We ran r2SCAN on Sn3Ni on amorphous HfO2 (remark: a learned potential made the glass; this method failed a lab check: effective work function on HfO₂) and found that its effective work function (EWF) is 4.216 eV.
When AgW on top of ZrO<sub>2</sub> is calculated with r2SCAN (remark: a learned potential made the glass; this method failed a lab check: effective work function on HfO₂), the effective work function (EWF) is 3.892 eV.
We ran r2SCAN on largely disordered LuMo on top of Al<sub>2</sub>O<sub>3</sub>, with 7 interfacial O atoms per nm² (remark: a learned potential made the glass; this method failed its lab check) and found that its effective work function (EWF) is 3.294 eV.
We ran r2SCAN on crystalline VW on amorphous HfSiO4 with 7 O/nm² between them (remark: a learned potential made the glass; this method failed its lab check) and found that its effective work function (EWF) is 4.928 eV.
When crystalline WZrC2 on amorphous HfO2 with 2 O/nm² between them is calculated with r2SCAN (remark: a learned potential made the glass; this method failed its lab check), the effective work function (EWF) is 4.760 eV.
When LaZr on amorphous SiO2 is calculated with r2SCAN (remark: a learned potential made the glass), the effective work function (EWF) is 3.195 eV and the work function of the metal surface exposed by separating the interface is 2.649 eV.
When Ir<sub>3</sub>Y on top of HfO<sub>2</sub> is calculated with r2SCAN (remark: a learned potential made the glass; this method failed a lab check: effective work function on HfO₂), the effective work function (EWF) is 3.985 eV.
When crystalline TiN on top of Al<sub>2</sub>O<sub>3</sub>, with 2 interfacial O atoms per nm² is calculated with r2SCAN (remark: a learned potential made the glass; this method failed its lab check), the effective work function (EWF) is 4.698 eV.